Computed values

We ran AM05 on Cs4Au3Ag in Pmm2 and found that its theoretical gap between the highest occupied and lowest unoccupied levels is 0.000 eV.
When F_O (6-fold site) in BaTi2Nb2O6 in Cmmm (1 of 18 replaced) is calculated with DFT-HSE06, the theoretical max. energy gap near EF is 0.208 eV and the theoretical gap between the highest occupied and lowest unoccupied levels is 0.000 eV.
When the (100) surface of Tl5Br4I in C2/m (13.5 Å film) is calculated with r²SCAN-L, the IP is 5.46 eV.
When the (001) facet of Au2Cu in I4/mmm (5.7 Å thick film) is calculated with r²SCAN+rVV10, the DOS near EF (about ±0.2 eV) is 0.272 states/eV per atom.